Calculated properties

* Be2ScN2Cl in P-6m2: PBE second-order elastic constant C11 203.4 GPa, second-order elastic constant C12 207.2 GPa, second-order elastic constant C13 14.53 GPa, second-order elastic constant C33 426.9 GPa, second-order elastic constant C44 49.56 GPa
* TaGeSi in No. 107: PBE N(E) within ~0.2 eV of E_F 0.284 states/eV per atom, Fermi-surface average of v_F 7.565 10⁵ m/s
* Ga5AlSb6 in No. 156: r²SCAN+rVV10 calculated band-gap energy 0.5 eV
* InB5N5P in No. 156: PBE+D3(BJ) atomic volume 10 Å³ per atom
* Sn2GeSiO8 in No. 6, (001) biaxial strain, ε = -3%: PBEsol atomic volume 10 Å³ per atom
* SnHfSSe3 in No. 156: PET-MAD-S 1.6+D3(BJ) (machine-learned potential) G_VRH 21.36 GPa, Young's modulus E in the Hill approximation 53.68 GPa, second-order elastic constant C11 117.8 GPa, second-order elastic constant C12 31.02 GPa, second-order elastic constant C13 11.05 GPa, second-order elastic constant C33 40.42 GPa
* Ba2SrCaTi4O12 in No. 139: PBE calculated lowest direct bandgap 1.891 eV
* Mg3ZnO4 in No. 221: HSE06@PBE calculated band-gap energy 4.2 eV
* Pb7SnS4Se4 in No. 65: PBE (remark: doubtful: it includes the strain energy of another functional's geometry) heat of formation -0.5 eV atom⁻¹
* chalcopyrite CdSnAs2 in No. 122: LDA incompressibility 59 GPa
* Mo2VN3 in Pmn21: PET-OMat-S (machine-learned potential) heat of formation -0.7 eV atom⁻¹
* Hg3STe2 in No. 156, -0.75% [0001] uniaxial strain: Stillinger-Weber (force field) lowest optical-branch frequency at the BZ center (negative for an imaginary mode) 32.84 cm-1
* Cu2Al2SSe3 in C2: PBEsol electron effective mass 0.14 m0
* BaNbMnSb2 in No. 119, cell parameters taken from BaNbMnAs2: PBE N(E) within ~0.2 eV of E_F 0.520 states/eV per atom, spin polarization near the Fermi level -22.33 %, highest spin magnetic moment among all atomic sites 3.099 μB
* B2PN in No. 115, (001)-plane biaxial strain: -2.4%, cell clamped out of plane: PBEsol lowest optical-branch frequency at the BZ center (negative for an imaginary mode) 398.4 cm-1
* SiGe in No. 51, (100)-plane biaxial strain: +2.4%, cell clamped out of plane: GFN1-xTB (tight binding) strain-induced change in total energy 13.98 meV/atom, ⟨σ_∥⟩ (tension positive) 3.753 GPa
* hexagonal YFeO3 in No. 194, (0001) biaxial strain, ε = +3%: MACE-MPA-0 (machine-learned potential) (remark: not the ground state) strain-induced change in total energy 11.89 meV/atom, ⟨σ_∥⟩ (tension positive) 4.760 GPa
* ZrNb7 in No. 10, (100) biaxial strain, ε = -1.5%: PBEsol lattice parameter a 2.956 Å, lattice parameter b 9.099 Å, lattice parameter c 5.370 Å, mass density 8.655 g/cm^3, average nearest-neighbor distance 2.765 Å, d_min(Nb–first shell) 2.735 Å
* ZrNbN2 in No. 59: SevenNet-0 (machine-learned potential) atomic volume 12 Å³ per atom
* PbIn in No. 166: PBEsol resistivity–mean free path product in the basal plane 8.725 10⁻¹⁶ Ω m², ρ_0λ along c 9.536 10⁻¹⁶ Ω m²
* WMoS6 in No. 38: rVV10 mass density 4.272 g/cm^3, average nearest-neighbor distance 2.252 Å, lattice parameter a 4.651 Å, lattice parameter b 4.376 Å, lattice parameter c 18.03 Å, mean distance between the S site and its first-shell neighbors 2.326 Å
* HfSiO4 in No. 46, -0.5% [100] uniaxial strain: HSE06@PBE calculated band-gap energy 6.1 eV; vs lab value: unstrained HfSiO4 (amorphous): band gap = 6.0 eV
* tetragonal PbTiO3 in P4mm, -1% biaxial strain in the (001) plane: PBEsol strain-induced change in total energy 0.565 meV/atom, ⟨σ_∥⟩ (tension positive) -0.941 GPa
* Hf2CN in P4/mmm: MACE-MPA-0 (machine-learned potential) atomic volume 12 Å³ per atom